- La4BiSb2Te (P-1): r2SCAN volume 35.4 A^3/atom
- Y6SiAs2Se3 (C2/m), neutral Se on the As site (Se_As), 36 atoms per supercell: r2SCAN average outward displacement of the defect's nearest neighbors 0.059 Å, maximum atomic displacement in the host lattice 0.069 Å
- Sn2Mo2S5Se3 (Cm), sheet, 1 layer: HISS theoretical direct band gap 1.127 eV
- NbPd9Ag2 (P4/mmm), neutral Ag on the Pd site (Ag_Pd) (site 2 of 4), 24-atom supercell, elemental reference states: PBEsol defect formation energy -0.10 eV
- ordered YGa0.2Al0.8 (P4/mmm), (110) surface plane, 7.5 Å thick layer: LDA WF 3.89 eV
- bandylite (H4CuBO4Cl): PBEsol+SOC maximum spin magnetic moment on a single atom 0.659 μB, magnitude of the largest atomic orbital magnetic moment 0.120 μB
- MgTaRh2 (I4/mmm), (100) surface plane, 6.3 Å thick layer: rev-vdW-DF2 WF 4.66 eV
- Si3GeS4 (Cm): SevenNet-l3i5 (machine-learned potential) (remark: doubtful: it includes the strain energy of another functional's geometry) enthalpy of formation -0.37 eV atom⁻¹